## intermediate in the gas-phase exchange of ligands between RhCl(CO)2 and BBr3 to give RhBr(CO)2 and BBr2Cl, singlet, with both the old and the new bonds
ωB97X-D3(BJ) results
Rh-Cl bond length (bond that breaks during the reaction): 2.38 Å
Mayer bond order (MBO) of the Rh–Cl bond cleaved during the reaction: 0.50
B-Br bond length (bond that breaks during the reaction): 2.10 Å
Mayer bond order (MBO) of the B–Br bond cleaved during the reaction: 0.83
Rh–Br separation for the bond created by the reaction: 2.48 Å
MBO of the Rh–Br bond that forms in the reaction: 0.56

## transition state for protolytic elimination of HCl from RhCl3 + (CH3)3CNH2 to form Rh((CH3)3CNH)Cl2 in the gas phase, singlet path
ωB97X-D3(BJ) results
interatomic distance R(Rh-Cl) of the cleaving bond: 2.48 Å
Rh–Cl Mayer BO (bond being broken): 0.43
interatomic distance R(H-N) of the cleaving bond: 2.09 Å
H–N Mayer BO (bond being broken): 0.03
length of the developing rhodium–nitrogen bond: 1.93 Å
Mayer bond index for the forming Rh-N bond: 1.01